crystal, space group, case, theory, result
MnBO3, "C2/c, #15", -, HSE06, computed band gap 2.58 eV
orthorhombic MgSiN2, "Pna2_1, #33", -, r²SCAN+rVV10, lattice thermal conductivity in its best direction at 300 K by the Boltzmann equation in r2SCAN 62.61 W/(m K)
α-LaB3O6, -, -, HSE06, computed least direct gap 7.40 eV; computed band gap with spin-orbit coupling 7.40 eV
FeCo2B(021) surface, "Pnma, #62", -, r²SCAN, surface energy 2.74 J/m²
TlCu4S3, "P4/mmm, #123", -, "the bands' velocities (r²SCAN, with PBEsol's spin-orbit correction)", plasma energy in r2SCAN 2.20 eV
Ag2ZnBr2Cl2, C2, -, r²SCAN+rVV10, net moment 0.00 μB per atom
FeSi-type RuGe, -, temperature: 300, "Boltzmann equation in PET-MAD, on a structure that the potential relaxed and DFT didn't", share of the lattice thermal conductivity that is tunnelling between modes at 300 K by the Boltzmann equation in a learned potential 2.90 %; share of the heat-carrying phonons' scattering that is by four-phonon collisions at 300 K by the Boltzmann equation in a learned potential 7.0 %; free path beyond which half of the heat is carried at 300 K by the Boltzmann equation in a learned potential 25.2 nm; lattice thermal conductivity along a at 300 K by the Boltzmann equation in a learned potential 6.51 W/(m K); lattice thermal conductivity along b at 300 K by the Boltzmann equation in a learned potential 6.51 W/(m K); lattice thermal conductivity along c at 300 K by the Boltzmann equation in a learned potential 6.51 W/(m K)
chalcopyrite CuGaS2(102) surface, -, -, r²SCAN+rVV10, surface energy 0.77 J/m²
B3 CaTe, -, -, r²SCAN, electronic permittivity 3.94
La3BiSe2, "P-3m1, #164", -, r²SCAN, shear modulus 34 GPa; Young's modulus 87 GPa
HfTa2N, P4/nmm, (001) surface, r²SCAN, surface energy 2.01 J/m²
KSnO2, "P2_1/c, #14", -, r²SCAN+rVV10, "density-of-states mass of the electrons 0.93 mₑ; density-of-states mass of the holes 3.30 mₑ; electrons' least distance to the next band, among the states near their edge 0.13 eV; electron mass in the lightest direction 0.68 mₑ; electron mass in the heaviest direction 1.76 mₑ; distance from the electrons' edge to the other spin's 0.00 eV"